{"compound": "La2Cs2SSe3", "space_group": "P3m1", "system": "+0.75% (0001) biaxial strain", "method": "DFT (PBEsol)", "energy relative to the unstrained cell [meV/atom]": 0.819, "mean in-plane stress, positive in tension [GPa]": 0.513}
{"compound": "Al2Ga5As4Sb3", "space_group": "R3m", "system": "-1.5% biaxial strain in (10-10), no Poisson relaxation", "method": "SevenNet-0 (machine-learned potential)", "energy relative to the unstrained cell [meV/atom]": 4.316, "mean in-plane stress, positive in tension [GPa]": -1.820}
{"compound": "GeSi2", "space_group": "P-3m1", "system": "+0.5% biaxial strain in the (0001) plane", "method": "DFT (r2SCAN)", "energy relative to the unstrained cell [meV/atom]": 0.646, "mean in-plane stress, positive in tension [GPa]": 1.081}
{"compound": "Cd2MgS3", "space_group": "P-3m1", "system": "+4.5% (0001) biaxial strain", "method": "AM05", "energy relative to the unstrained cell [meV/atom]": 30.35, "mean in-plane stress, positive in tension [GPa]": 5.538}
{"compound": "Sc5Al2N7", "space_group": "R-3m", "system": "+0.5% biaxial strain in the (0001) plane", "method": "PET-OMAD-S (machine-learned potential)", "energy relative to the unstrained cell [meV/atom]": 0.820, "mean in-plane stress, positive in tension [GPa]": 2.516}
{"compound": "SnS2", "space_group": "Fd-3m", "system": "under +1.8% shear between [001] and [110]", "method": "DFT (PBEsol)", "energy relative to the unstrained cell [meV/atom]": 0.812, "shear stress [GPa]": 0.625}
{"compound": "NaAg2ScCl6", "space_group": "R-3", "system": "+2% uniaxial strain along [1-100]", "method": "PET-OMat-S+D3(BJ) (machine-learned potential)", "energy relative to the unstrained cell [meV/atom]": 0.806, "uniaxial stress, positive in tension [GPa]": 0.543}
{"compound": "GaIn2N3", "space_group": "P-3m1", "system": "uniaxial strain ∥ [0001]: +1.5%", "method": "DFT-LDA", "energy relative to the unstrained cell [meV/atom]": 2.649, "uniaxial stress, positive in tension [GPa]": 5.520}
{"compound": "c-In2O3", "system": "+2.4% (001) biaxial strain", "method": "DFT (r2SCAN)", "energy relative to the unstrained cell [meV/atom]": 11.42, "mean in-plane stress, positive in tension [GPa]": 5.699}
{"compound": "Cu4SnGeS6", "space_group": "Cm", "system": "+3% biaxial strain in the (100) plane, other dimensions held", "method": "PET-OMat-S (machine-learned potential)", "energy relative to the unstrained cell [meV/atom]": 16.63, "mean in-plane stress, positive in tension [GPa]": 4.224}
{"compound": "Bi2OS2", "space_group": "P4/nmm", "system": "+3% biaxial strain in the (110) plane, other dimensions held", "method": "rVV10", "energy relative to the unstrained cell [meV/atom]": 18.05, "mean in-plane stress, positive in tension [GPa]": 3.864}
{"compound": "ScIn2AlN4", "space_group": "R-3m", "system": "+3.6% biaxial strain in the (0001) plane", "method": "DFT (PBEsol)", "energy relative to the unstrained cell [meV/atom]": 37.88, "mean in-plane stress, positive in tension [GPa]": 14.52}
{"compound": "Al3BN4", "space_group": "P-43m", "system": "+0.5% (110) biaxial strain", "method": "DFT (PBEsol)", "energy relative to the unstrained cell [meV/atom]": 0.741, "mean in-plane stress, positive in tension [GPa]": 2.560}
{"compound": "ScI3", "space_group": "R-3", "system": "+3% (0001) biaxial strain", "method": "r²SCAN+D3(BJ)", "energy relative to the unstrained cell [meV/atom]": 8.352, "mean in-plane stress, positive in tension [GPa]": 1.100}
{"compound": "MgCN2", "space_group": "R-3m", "system": "+0.5% (11-20) biaxial strain", "method": "mBEEF", "energy relative to the unstrained cell [meV/atom]": 0.310, "mean in-plane stress, positive in tension [GPa]": 1.480}
{"compound": "SC16 GaAs", "space_group": "Pa-3", "system": "+3% uniaxial strain along [001], other dimensions held", "method": "SevenNet-l3i5 (machine-learned potential)", "energy relative to the unstrained cell [meV/atom]": 5.626, "uniaxial stress, positive in tension [GPa]": 2.692}